r2SCAN+rVV10 gives an inhibitor layer of isopropanol (bound by iPrOH + OH* → C3H7O* + H2O) on a-HfO<sub>2</sub> (6.7 OH/nm²) (lateral cell area: 1.19 nm²) (remark: this method missed its lab check on layers' densities and losses; one patch of a glass that a learned potential made; the full layer is unfavourable at 200 °C and 100 Pa) a saturation coverage (until sites run out or further molecules gain over 0.7 eV less than the first) of 5.0 molecules per nm².
HSE06-D3(BJ)//r2SCAN+rVV10 gives an inhibitor layer of (dimethylamino)trimethylsilane (bound by SiMe3(NMe2) + H* → SiC3H9* + C2H7N) on methylated a-SiO<sub>2</sub> (SiOCH model) with 2.8 Si-CH<sub>3</sub> and 1.4 OH per nm² (lateral cell area: 1.45 nm²) (remark: r2SCAN+rVV10 missed its lab check on layers' densities and losses; another form might fill its gaps; one patch of a glass that a learned potential made; the slab may have a lower form) a saturation coverage (until sites run out or further molecules gain over 0.5 eV less than the first) of 0.7 molecules per nm².